Calculated properties

NaIn(IO3)4 (P21/c); r2SCAN+rVV10; shear modulus: 23.9 GPa; Young's modulus: 60.1 GPa; Poisson ratio: 0.26; density: 5.21 g/cm³; hydrostatic bulk modulus: 40.5 GPa; universal anisotropy index: 2.1
Y$_{12}$Zn$_{6}$Sn (Im-3); r2SCAN; shear modulus: 17.8 GPa; Young's modulus: 48.2 GPa; Poisson ratio: 0.35; density: 5.19 g/cm³; hydrostatic bulk modulus: 54.1 GPa; universal anisotropy index: 0.91
Pb$_{3}$Fe$_{2}$(PO$_{4}$)$_{4}$ (P2$_{1}$/c); r2SCAN+U; shear modulus: 40.2 GPa; Young's modulus: 104 GPa; Poisson ratio: 0.29; density: 5.39 g/cm³; hydrostatic bulk modulus: 81.9 GPa; universal anisotropy index: 0.48
LiEu$_{2}$(CN$_{2}$)Br$_{3}$ (Fd-3m); r2SCAN; shear modulus: 16.1 GPa; Young's modulus: 42.9 GPa; Poisson ratio: 0.33; density: 5.14 g/cm³; hydrostatic bulk modulus: 42.3 GPa; universal anisotropy index: 0.46